Computed values

isolated neutral F–Ir atom pair, lowest electronic state found | scalar-relativistic r2SCAN | energy of the second-lowest electron configuration found relative to the lowest at r = 0.9 Å: 0.85 eV | energy of the second-lowest electron configuration found relative to the lowest at r = 1.5 Å: 0.78 eV | energy of the second-lowest electron configuration found relative to the lowest at r = 1.6 Å: 0.38 eV
isolated neutral Li–In atom pair, lowest electronic state found | scalar-relativistic r2SCAN | energy of the second-lowest electron configuration found relative to the lowest at r = 2 Å: 0.13 eV | energy of the second-lowest electron configuration found relative to the lowest at r = 2.2 Å: 0.43 eV | energy of the second-lowest electron configuration found relative to the lowest at r = 2.4 Å: 0.36 eV
isolated neutral S–Co atom pair, lowest electronic state found | scalar-relativistic r2SCAN | energy of the second-lowest electron configuration found relative to the lowest at r = 1.1 Å: 0.83 eV | energy of the second-lowest electron configuration found relative to the lowest at r = 1.2 Å: 0.19 eV | energy of the second-lowest electron configuration found relative to the lowest at r = 1.3 Å: 0.02 eV | energy of the second-lowest electron configuration found relative to the lowest at r = 1.4 Å: 0.42 eV | energy of the second-lowest electron configuration found relative to the lowest at r = 1.5 Å: 0.63 eV | energy of the second-lowest electron configuration found relative to the lowest at r = 1.6 Å: 0.67 eV
isolated neutral Si–Xe atom pair, lowest electronic state found | scalar-relativistic r2SCAN | energy of the second-lowest electron configuration found relative to the lowest at r = 0.6 Å: 0.02 eV | energy of the second-lowest electron configuration found relative to the lowest at r = 0.7 Å: 0.02 eV | energy of the second-lowest electron configuration found relative to the lowest at r = 0.8 Å: 0.04 eV | energy of the second-lowest electron configuration found relative to the lowest at r = 0.9 Å: 0.13 eV | energy of the second-lowest electron configuration found relative to the lowest at r = 1 Å: 0.70 eV